DFT results

[PBE] ordered In₀.₈Ga₀.₂P₀.₂As₀.₈ in I4mm, +1.5% equibiaxial strain in (001): D(E) averaged from about 0.2 eV below to about 0.2 eV above EF = 0.598 states/eV per atom, strain energy = 4.299 meV/atom, mean in-plane stress (negative in compression) = 1.923 GPa